Simulation summary

orthorhombic Cd2Hg2SSeTe2 (Cmm2, no. 35) / TPSS (remark: doubtful: it includes the strain energy of another functional's geometry) / enthalpy of mixing ΔH_mix from the P-42m end members Cd4SSeTe2 and Hg4SSeTe2: 4.126 meV atom⁻¹